compound & symmetry & theory & result \\
\hline
Mg4Pd15Te & P4/mmm, No. 123 & r²SCAN & mean atoms-in-molecules (AIM) charge on Mg 1.62 e; mean atoms-in-molecules (AIM) charge on Pd -0.46 e; mean atoms-in-molecules (AIM) charge on Te 0.40 e \\
BaCuMnS3 & Cmcm, No. 63 & r²SCAN & mean atoms-in-molecules (AIM) charge on Ba 1.47 e; mean atoms-in-molecules (AIM) charge on Cu 0.52 e; mean atoms-in-molecules (AIM) charge on Mn 1.33 e; mean atoms-in-molecules (AIM) charge on S -1.11 e \\
CdZn4Se5 & P3m1 & r²SCAN & mean atoms-in-molecules (AIM) charge on Cd 0.80 e; mean atoms-in-molecules (AIM) charge on Zn 0.84 e; mean atoms-in-molecules (AIM) charge on Se -0.83 e \\
CaY3Ru & P21/m & r²SCAN & mean atoms-in-molecules (AIM) charge on Ca 1.02 e; mean atoms-in-molecules (AIM) charge on Y 0.63 e; mean atoms-in-molecules (AIM) charge on Ru -2.90 e \\
Sr5Si2As & I4/mcm & r²SCAN & mean atoms-in-molecules (AIM) charge on Sr 1.26 e; mean atoms-in-molecules (AIM) charge on Si -1.90 e; mean atoms-in-molecules (AIM) charge on As -2.16 e \\
Sr2LaRuO6 & C2/m & r²SCAN & mean atoms-in-molecules (AIM) charge on Sr 1.62 e; mean atoms-in-molecules (AIM) charge on La 2.07 e; mean atoms-in-molecules (AIM) charge on Ru 2.15 e; mean atoms-in-molecules (AIM) charge on O -1.24 e \\
C14H10CdN6O6 & C2/c, No. 15 & r2SCAN+rVV10 & mean atoms-in-molecules (AIM) charge on Cd 1.36 e; mean atoms-in-molecules (AIM) charge on C 0.32 e; mean atoms-in-molecules (AIM) charge on O -0.58 e; mean atoms-in-molecules (AIM) charge on N -0.58 e; mean atoms-in-molecules (AIM) charge on H 0.11 e \\
Lu(SeO3)F & P21/c & r²SCAN & mean atoms-in-molecules (AIM) charge on Lu 2.32 e; mean atoms-in-molecules (AIM) charge on Se 2.12 e; mean atoms-in-molecules (AIM) charge on O -1.21 e; mean atoms-in-molecules (AIM) charge on F -0.80 e \\
La2Au3Ga4Sn & P-4m2, No. 115 & r²SCAN & mean atoms-in-molecules (AIM) charge on La 1.59 e; mean atoms-in-molecules (AIM) charge on Au -1.26 e; mean atoms-in-molecules (AIM) charge on Ga 0.17 e; mean atoms-in-molecules (AIM) charge on Sn -0.09 e \\
K3AgMn2Cl8 & P-3m1, No. 164 & r2SCAN+U+rVV10 & mean atoms-in-molecules (AIM) charge on K 0.89 e; mean atoms-in-molecules (AIM) charge on Ag 0.64 e; mean atoms-in-molecules (AIM) charge on Mn 1.39 e; mean atoms-in-molecules (AIM) charge on Cl -0.76 e \\
TbCoSn & Pnma, No. 62 & r²SCAN & mean atoms-in-molecules (AIM) charge on Tb 1.45 e; mean atoms-in-molecules (AIM) charge on Co -0.55 e; mean atoms-in-molecules (AIM) charge on Sn -0.90 e \\
BaAu3 & R-3m, No. 166 & r²SCAN & mean atoms-in-molecules (AIM) charge on Ba 1.40 e; mean atoms-in-molecules (AIM) charge on Au -0.47 e \\
Sc4PBr6 & Pbam & r2SCAN+rVV10 & mean atoms-in-molecules (AIM) charge on Sc 1.66 e; mean atoms-in-molecules (AIM) charge on P -2.19 e; mean atoms-in-molecules (AIM) charge on Br -0.74 e \\
CaAg2SbS4 & I-4m2 & r²SCAN & mean atoms-in-molecules (AIM) charge on Ag 0.51 e; mean atoms-in-molecules (AIM) charge on Ca 1.51 e; mean atoms-in-molecules (AIM) charge on Sb 1.33 e; mean atoms-in-molecules (AIM) charge on S -0.96 e \\
Ba2SrGa2Si2 & Immm, No. 71 & r²SCAN & mean atoms-in-molecules (AIM) charge on Ba 1.12 e; mean atoms-in-molecules (AIM) charge on Sr 1.37 e; mean atoms-in-molecules (AIM) charge on Ga -0.52 e; mean atoms-in-molecules (AIM) charge on Si -1.29 e \\
Hf2TiNi3PdAs4 & Pm, No. 6 & r²SCAN & mean atoms-in-molecules (AIM) charge on Hf 1.71 e; mean atoms-in-molecules (AIM) charge on Ti 1.42 e; mean atoms-in-molecules (AIM) charge on Ni -0.20 e; mean atoms-in-molecules (AIM) charge on Pd -0.45 e; mean atoms-in-molecules (AIM) charge on As -0.95 e \\
Ni2CoSb & P4/mmm, No. 123 & r²SCAN & mean atoms-in-molecules (AIM) charge on Ni -0.13 e; mean atoms-in-molecules (AIM) charge on Co 0.04 e; mean atoms-in-molecules (AIM) charge on Sb 0.22 e \\
Zr2AlSi3 & Amm2, No. 38 & r²SCAN & mean atoms-in-molecules (AIM) charge on Zr 1.33 e; mean atoms-in-molecules (AIM) charge on Al 0.83 e; mean atoms-in-molecules (AIM) charge on Si -1.16 e \\
LaIrSiH & P4/nmm & r²SCAN & mean atoms-in-molecules (AIM) charge on La 1.67 e; mean atoms-in-molecules (AIM) charge on Ir -1.53 e; mean atoms-in-molecules (AIM) charge on Si 0.56 e; mean atoms-in-molecules (AIM) charge on H -0.70 e \\
BaCu2Al3 & Cmcm, No. 63 & r²SCAN & mean atoms-in-molecules (AIM) charge on Ba 1.06 e; mean atoms-in-molecules (AIM) charge on Cu -1.39 e; mean atoms-in-molecules (AIM) charge on Al 0.57 e \\
MnRuPt6 & C2/m & r²SCAN & mean atoms-in-molecules (AIM) charge on Mn 1.11 e; mean atoms-in-molecules (AIM) charge on Ru 0.57 e; mean atoms-in-molecules (AIM) charge on Pt -0.28 e \\
K2Cu5Te5 & Cmcm, No. 63 & r2SCAN+rVV10 & mean atoms-in-molecules (AIM) charge on K 0.80 e; mean atoms-in-molecules (AIM) charge on Cu 0.22 e; mean atoms-in-molecules (AIM) charge on Te -0.53 e \\
Y2In2Al & P4/mbm, No. 127 & r²SCAN & mean atoms-in-molecules (AIM) charge on Y 1.52 e; mean atoms-in-molecules (AIM) charge on In -1.47 e; mean atoms-in-molecules (AIM) charge on Al -0.08 e \\
HgNp2I6 & P-31m, No. 162 & r2SCAN+rVV10 & mean atoms-in-molecules (AIM) charge on Hg -0.03 e; mean atoms-in-molecules (AIM) charge on Np 1.82 e; mean atoms-in-molecules (AIM) charge on I -0.60 e \\
C18H20CuN4O6 & P-1, No. 2 & r2SCAN+rVV10 & mean atoms-in-molecules (AIM) charge on N -0.96 e; mean atoms-in-molecules (AIM) charge on H 0.13 e; mean atoms-in-molecules (AIM) charge on Cu 1.15 e; mean atoms-in-molecules (AIM) charge on C 0.37 e; mean atoms-in-molecules (AIM) charge on O -1.09 e \\
SrV2O6 & C2/c & r²SCAN & mean atoms-in-molecules (AIM) charge on Sr 1.70 e; mean atoms-in-molecules (AIM) charge on V 2.28 e; mean atoms-in-molecules (AIM) charge on O -1.04 e \\
Co2NiAl9 & Immm, No. 71 & r²SCAN & mean atoms-in-molecules (AIM) charge on Co -4.22 e; mean atoms-in-molecules (AIM) charge on Ni -4.50 e; mean atoms-in-molecules (AIM) charge on Al 1.44 e \\
RbCeMnSe3 & Cmcm & r2SCAN+rVV10 & mean atoms-in-molecules (AIM) charge on Rb 0.82 e; mean atoms-in-molecules (AIM) charge on Ce 1.79 e; mean atoms-in-molecules (AIM) charge on Mn 1.02 e; mean atoms-in-molecules (AIM) charge on Se -1.21 e \\
Cs2CoVSe4 & Fddd, No. 70 & r2SCAN+rVV10 & mean atoms-in-molecules (AIM) charge on Cs 0.81 e; mean atoms-in-molecules (AIM) charge on Co 0.59 e; mean atoms-in-molecules (AIM) charge on V 1.38 e; mean atoms-in-molecules (AIM) charge on Se -0.90 e \\
cubic ZrO2 & - & r²SCAN & mean atoms-in-molecules (AIM) charge on Zr 2.72 e; mean atoms-in-molecules (AIM) charge on O -1.36 e \\
VRhIr & Cmcm, No. 63 & r²SCAN & mean atoms-in-molecules (AIM) charge on V 1.27 e; mean atoms-in-molecules (AIM) charge on Rh -0.40 e; mean atoms-in-molecules (AIM) charge on Ir -0.88 e \\
ordered Ba0.3Ca0.7 & C2/m, No. 12 & r²SCAN & mean atoms-in-molecules (AIM) charge on Ba 0.45 e; mean atoms-in-molecules (AIM) charge on Ca -0.19 e \\